Within r²SCAN+rVV10, a free-standing (010) film of 6 cation layers cut from monoclinic (P21/c) ZrO2 (with 1 × (O replaced by 2 Cl) on each face per 27 Å² cell) (remark: not checked against measurements) is found to have an effective CN in cation plane 1, numbered from the surface inward and averaged over both faces of 6.0, an effective CN in cation plane 2, numbered from the surface inward and averaged over both faces of 6.7 and an effective CN in cation plane 3, numbered from the surface inward and averaged over both faces of 6.7.

a free-standing (100) slab of monoclinic (P21/c) Hf₀.₅Zr₀.₅O₂ with 8 cation layers (Hf and Zr ordered on alternating planes, unpassivated) was studied in r²SCAN+rVV10 (remark: not checked against measurements), where its effective CN in cation plane 1, numbered from the surface inward and averaged over both faces equals 5.2, its effective CN in cation plane 2, numbered from the surface inward and averaged over both faces equals 6.7, its effective CN in cation plane 3, numbered from the surface inward and averaged over both faces equals 6.8 and its effective CN in cation plane 4, numbered from the surface inward and averaged over both faces equals 6.8.

a free-standing (010) slab of monoclinic (P21/c) HfO₂ with 6 cation layers (after adsorption of 2 NH₃ per 26 Å² on each of the two surfaces) was studied in r²SCAN+rVV10 (remark: not checked against measurements), where its effective CN in cation plane 1, numbered from the surface inward and averaged over both faces equals 6.5, its effective CN in cation plane 2, numbered from the surface inward and averaged over both faces equals 6.7 and its effective CN in cation plane 3, numbered from the surface inward and averaged over both faces equals 6.8.